Simulation summary

1. Nb substituting for W next to Cl substituting for S in free-standing single-layer 2H-WS₂: rev-vdW-DF2 (remark: not checked against measurements) binding energy (positive if they attract) (between neutral defects) 1.99 eV
2. reaction AlH(iPr-amd)* → Al(iPr-amd)* + H* on Co(0001), iPr-amd: N,N'-diisopropylacetamidinate: RPBE//rev-vdW-DF2 activation barrier from the adsorbed reactant 0.44 eV
3. hexagonal Ti₃SiC₂ in #194, vacancy-mediated Be diffusion, on Si's site, paired with a vacancy of Si: r2SCAN meta-GGA (remark: not checked against measurements; activation energies built on it missed their lab check) migration barrier (within the (001) plane) 0.78 eV, top of the highest hop in which the guest moves (above the lowest guest-vacancy pair) 0.78 eV
4. amorphous In-Ga-Zn oxide (In:Ga:Zn = 5:1:6), In atom (neighbours O at 2.06, 2.10, 2.16, 2.23 and 2.37 Å; nearest metal Zn at 3.14 Å; 4.61 Å from the defect) at an O vacancy (charge +1; the missing O was bonded to 2 In and 2 Zn; nearest metals Zn at 2.1 Å, In at 2.1 Å, Zn at 2.2 Å, In at 2.3 Å and Ga at 3.7 Å): HSE06 on r2SCAN geometries (remark: not checked against measurements; a learned potential made the glass; the structure isn't a minimum in HSE06; it may ionize in a larger cell; this method's Ga and In couplings were 30 to 70% too small in two measured radicals; the isotropic part lacks core polarization; this form is never the stable one in HSE06) isotropic ¹¹⁵In hyperfine coupling 137 MHz, principal ¹¹⁵In hyperfine value (smallest in size) 135 MHz, principal ¹¹⁵In hyperfine value (middle in size) 135 MHz, principal ¹¹⁵In hyperfine value (largest in size) 140 MHz
5. MFM capacitor at 0 V (ferroelectric: tetragonal P4mm BaTiO₃ (001), both electrodes: Al (001)), 17 cation planes thick, ending in BaO, fcc Al strained to fit the film, started as one domain, polarity named as it started: LDA on r2SCAN+rVV10 geometries (remark: not checked against measurements; the film split into two opposed domains, so its polarization and field are only means; an electrode reconstructed; sensitive to spin; carriers spilled into the film in r2SCAN+rVV10, so barriers and fields reflect a pinned band edge, not the interface; rough, as the potential in the film isn't linear) out-of-plane electric field in the film (negative if it opposes the polarization) 0.0 MV/cm
6. gaseous Nb(NtBu)Br3, name: tribromo(tert-butylimido)niobium: G0W0@ωB97X-D3(BJ)//ωB97X-D3(BJ) (remark: not checked against measurements) binding energy of occupied level 13 (counted from the highest, with levels of like energy grouped) 16.0 eV, binding energy of occupied level 14 (counted from the highest, with levels of like energy grouped) 18.2 eV, binding energy of occupied level 15 (counted from the highest, with levels of like energy grouped) 22.8 eV, binding energy of occupied level 16 (counted from the highest, with levels of like energy grouped) 23.3 eV, binding energy of occupied level 17 (counted from the highest, with levels of like energy grouped) 23.7 eV, binding energy of occupied level 18 (counted from the highest, with levels of like energy grouped) 27.2 eV
7. interstitial H in amorphous In-Si oxide (In:Si = 5:1), 155-atom sample no. 1, Fermi level at the conduction band minimum, against ½H2: HISS (remark: a learned potential made the glass; not checked against measurements) formation energy at the most stable site (charge +1) -1.01 eV, formation energy at the most stable site (charge -1, counting only the hydride at -1) -0.02 eV
8. Al(MeCp)Cl2 adsorbed on Al-terminated D023-ZrAl3(110): RPBE//rev-vdW-DF2 (remark: the same calculation in rev-vdW-DF2 missed its lab check on binding energies) harmonic free energy of adsorption at 10 Pa (200 °C) 0.36 eV, harmonic free energy of adsorption at 10 Pa (300 °C) 0.64 eV, harmonic free energy of adsorption at 10 Pa (400 °C) 0.92 eV
9. cubic RuSi (ruthenium silicide) in #221, vacancy-mediated Nb diffusion, on Ru's site, paired with a vacancy of Ru: PBEsol on r2SCAN geometries (remark: the same calculation in r2SCAN missed its lab check; may not be converged with the cell's size; an upper bound) activation energy of diffusion at a fixed vacancy concentration 3.41 eV
10. the reaction SiH2Cl2* → SiHCl2* + H* on Si-terminated NiSi2(111) precovered with 5.2 CH2CHCH2 per nm², 1.15 nm² cell: rev-vdW-DF2 (remark: this method missed its lab check on clean surfaces' barriers; the layer has a lower arrangement that the search missed; the barrier may be too high, as the path starts above the reactants' lowest state; the surface itself rearranges; the layer rearranges into a higher form than its reference, and a lower one may exist; the search may have missed a lower arrangement of the layer) energy of the transition state relative to the gas-phase reactant 1.39 eV, energy of the transition state less that on the clean surface, both relative to the gas 1.25 eV
11. hydroxylated m-HfO₂(1̄11) with 2.3 terminal and 2.3 bridging OH groups per nm², band of the wag of CH2 bonded to C and Si (mixed with the rock of CH3 bonded to C; one mode per cell) at the reacting site after the step O-H* + Si(nPr)Cl3 → O-Si(nPr)Cl2* + HCl, 1.3 nm² cell: r2SCAN+rVV10 (remark: the product may have lower forms) share of the named motion in the band 73 %
12. O interstitial near the m-HfO₂(001)/a-SiO₂ interface, 5.4 Å into the amorphous SiO2 from interface 2, bonded to 2 Si at charge 0, bonded to 2 Si at charge -2: HSE06 hybrid DFT (remark: one site in one model; the defect moves or rebonds away from this site) net spin moment (charge state -2) 0.00 μB, length of the O atom's shortest bond, to Si (charge state -2) 1.594 Å, intrinsic atomic orbital (IAO) charge of the O atom (charge state -2) -0.93 e
13. reaction Ru(Me-amd)2(CO)2* → Ru(CH3NC(CH3)NCH2)(Me-amd)(CO)2* + H* on Ru(0001) precovered with 5.7 CO per nm², 1.59 nm² cell, Me-amd: N,N'-dimethylacetamidinate: rev-vdW-DF2 C-H distance in the transition state (breaking bond) 1.54 Å, magnitude of the transition state's imaginary frequency (rigid slab) 832 cm-1, net Bader charge on the adsorbate in the transition state -0.57 e, zero-point correction to the forward barrier -0.14 eV
14. S adsorbed on clean Rh(100), coverage 10.5 nm⁻², removal of one surface atom as Rh(g), 1.15 nm² cell: RPBE//r2SCAN+rVV10 (remark: not checked against measurements; a rebuilt layer, which a real surface needn't reach; an upper bound; r2SCAN+rVV10's magnetism here may be an artefact) removal energy (at the easiest site found, with any ligands taken from the surface) 5.47 eV
15. gaseous SiH2I, name: iodosilyl radical: G0W0@ωB97X-D3(BJ)//ωB97X-D3(BJ) (remark: not checked against measurements) binding energy of occupied level 7 (counted from the highest, with levels of like energy grouped) 13.2 eV, binding energy of occupied level 8 (counted from the highest, with levels of like energy grouped) 13.5 eV, binding energy of occupied level 9 (counted from the highest, with levels of like energy grouped) 17.1 eV, binding energy of occupied level 10 (counted from the highest, with levels of like energy grouped) 17.7 eV, binding energy of occupied level 11 (counted from the highest, with levels of like energy grouped) 21.7 eV
16. Q³ α-cristobalite SiO₂(101) surface (4.9 SiOH nm⁻²), band of the O-H stretch of hydrogen-bonded OH bonded to Hf and Si (one mode per cell) at the reacting site after the step Hf-O-H* + InMe3 → Hf-O-InMe2* + CH4 (earlier: HfCl4 binds at O-H and loses Cl as HCl, then H2O replaces the grafted group's Cl with OH, releasing HCl (three times)), 1.6 nm² cell: r2SCAN+rVV10 (remark: the product may have lower forms) mean length of the stretching bonds 0.973 Å, Cartesian force constant between the bond's two atoms (along the bond) 44.2 eV/Å², hydrogen-bond length from H to O 2.06 Å
17. amorphous In2O3, O atom (neighbours In at 2.05 Å (which has 4 O), In at 2.09 Å (5 O), In at 2.10 Å (6 O); 2.91 Å from the defect) at an O vacancy (charge 0; the missing O was bonded to 4 In; nearest metals In at 1.9 Å, In at 2.1 Å, In at 2.3 Å, In at 2.8 Å and In at 3.9 Å): r2SCAN meta-GGA (remark: not checked against measurements; a learned potential made the glass; the structure isn't a minimum in HSE06; it may ionize in a larger cell; with the core hole its sign may differ) initial-state O 1s binding-energy shift (relative to its element's mean in the defect-free film) -0.09 eV, initial-state O 1s binding-energy shift (relative to the same atom without the defect) 0.41 eV
18. SiH₃CH₃ on the CH₃O-modified NbSi₂(101̄2) slab (silicon termination, initial CH₃O surface density 7.8 per nm²), 1.53 nm² cell: RPBE//rev-vdW-DF2 (remark: a rough estimate, and no saddle; the path's top lies elsewhere) energy to press the molecule through the layer, relative to the gas 1.50 eV
19. AlH(CH₃)₂* → AlH(CH₃)* + CH₃* on CH₃-precovered (8.6 nm⁻²) Al/Sc-terminated Al₃Sc(111), 1.16 nm² cell: RPBE//rev-vdW-DF2 activation barrier from the adsorbed reactant 2.37 eV, energy of the transition state relative to the gas-phase reactant 2.40 eV
20. O vacancy near the interface of SiO₂ on polar Al₀.₂₅Ga₀.₇₅N surfaces, 1.4 Å into the amorphous SiO2 from interface 1, the metal face, (0001), of Al0.25Ga0.75N against SiO2, at a site bonded to 1 Ga + 2 Si, Fermi level at the VBM of Al0.25Ga0.75N, against O2 molecules: r2SCAN meta-GGA (remark: one site in one model; includes a wider rearrangement of the stack; not converged with the cell's size; not checked against measurements) formation energy (charge +2) 0.75 eV, formation energy (charge 0) 5.11 eV
21. amorphous In-Ga-Zn oxide (In:Ga:Zn = 4:2:3), O atom (bonded to 3 In and 1 Zn; 3.70 Å from the defect) at an O vacancy with one H 2.7 Å away (charge -1; as H on metal; the missing O was bonded to 1 In, 1 Ga and 1 Zn; the metals nearest to the vacant site are Zn at 1.8 Å, In at 1.8 Å, In at 2.8 Å, In at 2.9 Å and Ga at 3.1 Å): LAK on r2SCAN geometries (remark: such values missed their lab check; a learned potential made the glass; metals trap two of the electrons, and in HSE06 such forms are almost never as stable as charge +1) quadrupole coupling C_Q of ¹⁷O 2.06 MHz
22. MoCl₄* + SiCl₃* -> MoCl₃* + SiCl₄* on Si-terminated Mo₅Si₃ (110): RPBE//rev-vdW-DF2 (remark: this method puts whole depositions too far uphill; a bond is so stretched that an adsorbate may be little more than its pieces) reaction energy (each species adsorbed separately) -0.47 eV
23. Hf–O bond cleavage in Hf(OH)₃-OHf(OH)₃ (a cluster model of HfO₂) by HF₂⁻ in aqueous solution, 3 further explicit waters, etchant at 1 mol/L, a path on which the metal first binds the new group: ωB97M-V/C-PCM//B3LYP-D4 (remark: this method missed its lab check; includes the metal's uptake of water; the metal may hold too few waters; forms with a further bridge, which can be much lower, were left out) Gibbs energy of the reactant complex relative to the separated reactants (25 °C) -135.5 kJ/mol, Gibbs energy of the first transition state relative to the separated reactants (Hf-F forms and H transfer, 25 °C) -119.9 kJ/mol, Gibbs energy of the first intermediate relative to the separated reactants (with the bond whole and a new group other than water on the metal, 25 °C) -201.7 kJ/mol, Gibbs energy of the second transition state relative to the separated reactants (Hf-F forms, 25 °C) -168.4 kJ/mol, Gibbs energy of the second intermediate relative to the separated reactants (with the bond whole and a new group other than water on the metal, 25 °C) -238.5 kJ/mol, Gibbs energy of the third transition state relative to the separated reactants (Hf-O breaks, 25 °C) -170.2 kJ/mol
24. transition state in the aqueous oxidation of the Ge-H bond of GeH3-H by H2O2 with HF, 3 further explicit waters, etchant at 1 mol/L, its parts already together, one-step oxidation; at this point: Ge-O forms, H-O forms, Ge-H breaks and O-O breaks: B3LYP-D4/C-PCM Ge-H distance (bond to the leaving group) 1.645 Å, magnitude of the imaginary frequency 973 cm-1, Ge-O distance (forming bond) 2.955 Å, angle between the forming bond and the bond to the leaving group 10 degrees